Simulation summary

Ga2In2AsN3 (Fmm2) by DFT-PBEsol => enthalpy of mixing ΔH_mix from the P-4m2 end members InGaN2 and InGaAs2 157.8 meV per atom